Computed values

According to SevenNet-0 (machine-learned potential), Pr2BiO2 (space group I4/mmm) has an enthalpy of formation of -2.57 eV per atom.